Computed values

Calculations on C6H6 adsorbed on clean W(110) (lateral cell area: 1.13 nm²) with transition-state theory on r2SCAN+rVV10 yield an Arrhenius desorption activation energy of the intact molecule at 250 °C of 2.96 eV, a log₁₀ of the Arrhenius prefactor for desorption of the intact molecule, in s⁻¹, at 250 °C of 17.4, a log10[k_des,mol (s⁻¹)] at 150 °C of -17.9, a log10[k_des,mol (s⁻¹)] at 250 °C of -11.1, a log10[k_des,mol (s⁻¹)] at 350 °C of -6.6 and a log10[k_des,mol (s⁻¹)] at 450 °C of -3.3.
Calculations on SrTiO3 (perovskite, 4 f.u. cell, 1 Ba in place of Sr) ((111) film at 0% biaxial strain, space group Pm, pseudocubic axes a ≤ b ≤ c) with DFT-PBEsol (remark: the same calculation in r2SCAN+rVV10 missed its lab check; for one orientation of the dopants; the cell is polar, so this may be a frozen ferroelectric's response; r2SCAN+rVV10 missed a lab check of how strain shifts anatase's soft mode; omits the quantum motion that keeps real SrTiO3 non-polar) yield a soft-mode frequency along the a axis of 88 cm^-1, a wavenumber of the soft transverse optical phonon polarised along b of 96 cm^-1, a soft TO mode frequency for E ∥ c of 96 cm^-1, a soft-mode fraction of the ionic dielectric constant along a of 0.65, a soft-mode share of the b-axis lattice permittivity of 0.31 and a Δε_soft/ε_ion along c of 0.31.
With LAK ΔSCF on r2SCAN geometries, we obtain for an O atom (neighbours Ga at 1.89 Å (which has 4 O), Zn at 1.90 Å (4 O), In at 2.17 Å (4 O), In at 2.36 Å (6 O); 2.44 Å from the defect) at interstitial H (charge -1; as H on metal; nearest metals Zn at 1.9 Å, In at 2.0 Å, In at 2.2 Å, Zn at 3.2 Å and Ga at 3.3 Å) in amorphous In-Ga-Zn oxide (In:Ga:Zn = 5:1:6) (remark: not checked against measurements; a learned potential made the glass; usually not the lowest form at this charge; without the cell's charged background, about 0.2 eV higher per unit of positive charge) an O 1s BE shift vs. mean O BE of the defect-free film of 0.67 eV.
With DFT (r2SCAN), we obtain for a pair made of Ti on the Si site and S on the C site (Ti_Si–S_C) in 4H-SiC (4H polytype, charge 0, C3v symmetry, atom: the defect's S, with 3 Si and 1 Ti as neighbours) a highest single-atom vibrational wavenumber with all other atoms frozen of 412 cm^-1, a single-atom vibrational frequency along the axis of intermediate stiffness with all other atoms frozen of 407 cm^-1 and a ν̃_E (softest axis, all other atoms fixed) of 395 cm^-1.
With r2SCAN-D4//ωB97X-D3(BJ), we obtain for the gas-phase dissociative ionization e⁻ + AlCl2(hfac) → AlCl(hfac) + Cl⁺ + 2 e⁻ (hfac: hexafluoroacetylacetonato) (remark: not checked against measurements) a 0 K thermochemical threshold energy of 17.53 eV.
Calculations on gaseous Si(allyl)H3 (name: (allyl)silane) with ωB97M-V without VV10//ωB97X-D3(BJ) yield a molecular dipole moment of 0.57 D.
With DFT-PBEsol, we obtain for Ag at the coincidence interface of Mo(110) with Ti-terminated TiN(111) (one solute atom per 0.98 nm², matched at 14:13 surface cells, rotated by 0.8°, TiN strained by 0.2% and -2.7%) (remark: the same calculation in r2SCAN missed its lab check; an idealized interface, with no sites tried inside the TiN) a Rice-Wang change in cleavage work per impurity atom (negative when embrittling), impurity left on the TiN side of the cleaved interface of -1.26 eV.
With ωB97M-V//ωB97X-D3(BJ), we obtain for the unimolecular gas-phase decomposition of FeI(CO)4 to FeI(CO)3 + CO (remark: not checked against measurements; a ground state's spin is unsure) a bond dissociation energy at 0 K of 0.95 eV.
Calculations on the tetragonal P42/nmc phase of ZrO2 with 12.5% Ge on cation sites, the dopants filling neighbouring cation planes one after another, planes normal to the polar phase's c axis (variable-cell relaxation to zero stress, Zr28Ge4O64 supercell) with r2SCAN+rVV10 yield an ECN of Ge of 4.0, an average bond length of Ge of 1.786 angstrom, an ECN of Zr of 6.6, an average bond length of Zr of 2.148 angstrom, an ECN of O of 2.8 and an average bond length of O of 2.066 angstrom.
Calculations on Sn at the coincidence interface of Cu(111) with Al-terminated α-Al2O3(0001) (one solute atom per 0.72 nm², matched at 13:4 surface cells, rotated by 13.9°, Al2O3 strained by -4.2% and -4.2%) with DFT-PBEsol (remark: not checked against measurements; an idealized interface, with no sites tried inside the Al2O3; the cell's two interfaces act on each other across the thin layer) yield an impurity segregation energy from substitutional solution in bulk copper, energetically most favourable site (negative if bound) of -0.75 eV.
With hybrid DFT (HSE06), we obtain for the nitrogen-on-oxygen substitutional defect in amorphous indium-gallium-zinc oxide (In:Ga:Zn molar ratio of 5:1:3) (O site, d(O–Zn) = 1.90, 2.10 Å and d(O–In) = 2.11, 2.15 Å in the pristine structure) (remark: a learned potential made the glass; not checked against measurements, and a related check on crystals missed; one site in one model) a charge-state transition level (+1/-1) referenced to the VBM of 1.56 eV.
With HSE06 band edges on the r2SCAN+rVV10 line-up, we obtain for a shorted MIM capacitor with a wurtzite GaN(0001) dielectric and Al(111) electrodes (8 cation planes thick, fcc Al strained to fit the film, single domain) (remark: this method missed its lab check; an electrode reconstructed; an interface reacted; sensitive to the k-mesh; in GaN, electron barriers came out too high and hole barriers too low) a Schottky barrier for electrons Φ_Bn (P away from the contact) of 1.01 eV, an electron barrier height for polarization directed toward the interface of 1.19 eV, a φ_Bp at the interface where P points from the electrode into the film of 2.25 eV and a hole Schottky barrier height with polarization pointing toward the interface of 2.07 eV.
With HSE06//r2SCAN+rVV10, we obtain for the reaction OH(surface) + HF(g) → F(surface) + H2O(g) on GaN(0001), with OH on three in four of the top Ga atoms and H2O on the rest, after replacing 5.7 OH per nm² by F (1.05 nm² cell) (remark: not checked against measurements; the polar slab has an unscreened field; the starting surface has a lower form) an average ΔE of reaction over the coverage range from zero to the present coverage of -0.31 eV and an average reaction energy from 2.9 per nm² to this coverage of -0.25 eV.
Calculations on gaseous TeHBr⁺ (doublet, cation of: bromohydridotellurium) with ωB97X-D3(BJ) yield a vibrational wavenumber in the harmonic approximation (mode 1 out of 3, lowest first) of 324 cm^-1, a vibrational wavenumber in the harmonic approximation (mode 2 out of 3, lowest first) of 687 cm^-1 and a vibrational wavenumber in the harmonic approximation (mode 3 out of 3, lowest first) of 2178 cm^-1.
Calculations on F_i in a-In-Ga-Zn-O (In:Ga:Zn = 3:1:2) (fluoride site in the -1 state, F bound to 3 In (2.09, 2.30, 2.56 Å), E_F at the CB edge, vs. ½F2) with DD-PBE0 (remark: a learned potential made the glass; not checked against measurements; one site in one model) yield an E_f (q = -1) of -3.06 eV.
With ωB97M-V/SMD//B3LYP-D4, we obtain for the third transition state in the aqueous cleavage of the Ge-O bond of GeCl2(OH)-OGeH3 (a cluster model of GeO2) by H2O2 (keeping its O-O bond) (3 further explicit waters, etchant at 1 mol/L, associative path; at this point: Ge-O breaks) a Ge–O(leaving group) Wiberg bond index of 0.17, an IAO-derived charge of the germanium center of 1.42 e and a charge of the departing O atom in the intrinsic atomic orbital basis of -0.83 e.